Simulation summary

crystal	space group	system	theory	calculated Eg [eV]
Rb2NaRhI4Br2	C2/m	under 1 GPa	r²SCAN	1.40